Calculated properties

otherwise H-terminated Si(001)-(2×1), reaction Si2H5* + H* → SiH2* + SiH4(g) (elimination from an adsorbed fragment; the group's SiH3 leaves with the other site's H, and its Si atom bonds to that site) at the two atoms of one dimer (Si-Si2H5 and Si-H), 2.36 nm² surface cell / transition-state theory on HSE06-D3(BJ)//r2SCAN+rVV10 (remark: not checked against measurements) / log10 of the rate constant of crossing the barrier in s⁻¹ (400 °C) -4.8 / log10 of the rate constant of crossing the barrier in s⁻¹ (600 °C) -0.4 / log10 of the rate constant of crossing the barrier in s⁻¹ (800 °C) 2.3 / log10 of the rate constant of crossing the barrier in s⁻¹ (1000 °C) 4.2